Computed values

compound, method, position of the strongest infrared absorption band [cm⁻¹], intensity of the strongest IR band [km/mol], infrared intensity sum [km/mol], highest longitudinal-optic (LO) polar mode frequency [cm⁻¹]
cubic O3Tm2, r²SCAN, 292, 1621, 3704, 622